First-principles data

Calculations on the (110) surface of ScPt2In (Fm-3m) (4.6 Å film) with HSE06 (remark: doubtful: it includes the strain energy of another functional's geometry) yield an E_surf of 1.2 J/m^2.
With mBEEF, we obtain for a (110)-oriented surface of CaZn (Pm-3m) (slab thickness = 20.4 Å) (remark: doubtful: it includes the strain energy of another functional's geometry) an E_surf of 0.7 J/m^2.
Calculations on a (11-20)-oriented surface of Pb2CdSnTe4 (R3m) (slab thickness = 8.9 Å) with HSE06 yield an E_surf of 0.1 J/m^2.
With SCAN+rVV10, we obtain for a (100)-oriented surface of AgZnPO4 (I-4) (slab thickness = 12.8 Å) (remark: doubtful: it includes the strain energy of another functional's geometry) an E_surf of 0.7 J/m^2.
With HSE06, we obtain for a (100)-oriented surface of ordered Mg0.4Cd0.6S (I-4m2) (slab thickness = 6.1 Å) an E_surf of 0.5 J/m^2.
With r2SCAN, we obtain for a (10-11)-oriented surface of 4H hexagonal Ag (slab thickness = 11.4 Å) an E_surf of 1.0 J/m^2. Experiment gives Ag (Fm-3m) a mean surface energy of 1.13 J/m² (solid-vapor interface).
With r2SCAN, we obtain for a (110)-oriented surface of Sr4Mg3Ag (P4/mmm) (slab thickness = 8.6 Å) an E_surf of 0.5 J/m^2.
With r2SCAN, we obtain for a (100)-oriented surface of TiCrN (P4/nmm) (slab thickness = 7.3 Å) (remark: doubtful: it includes the strain energy of another functional's geometry) an E_surf of 2.7 J/m^2.
With HSE06, we obtain for a (10-10)-oriented surface of Nb3W2Mo4 (P-3m1) (slab thickness = 7.8 Å) (remark: doubtful: it includes the strain energy of another functional's geometry) an E_surf of 3.4 J/m^2.
Calculations on a (100)-oriented surface of Zr2ZnIn (I4/mmm) (slab thickness = 6.5 Å) with BEEF-vdW (remark: doubtful: it includes the strain energy of another functional's geometry) yield an E_surf of 1.4 J/m^2.
Calculations on the (11-20) surface of Ba2AuCuAs2 (P-6m2) (8.8 Å film) with PET-MAD-S 1.6 (machine-learned potential) yield an E_surf of 0.7 J/m^2.
Calculations on a (010)-oriented surface of ordered Ga0.4Al0.6N (C2/m) (slab thickness = 8.2 Å) with HSEsol (remark: doubtful: it includes the strain energy of another functional's geometry) yield an E_surf of 1.5 J/m^2.
With PBEsol, we obtain for a (010)-oriented surface of Sr2Au2Sb (Immm) (slab thickness = 9.9 Å) an E_surf of 0.6 J/m^2.
With r²SCAN+rVV10, we obtain for a (11-20)-oriented surface of MnFe2Ni (P3m1) (slab thickness = 4.9 Å) an E_surf of 2.1 J/m^2.
Calculations on the (11-20) surface of Pb3Sn2STe4 (R3m) (8.9 Å film) with LDA (remark: doubtful: it includes the strain energy of another functional's geometry) yield an E_surf of 0.4 J/m^2.
Calculations on a (11-20)-oriented surface of LiTaO2 (P6_3/mmc) (slab thickness = 5.8 Å) with r2SCAN yield an E_surf of 2.4 J/m^2.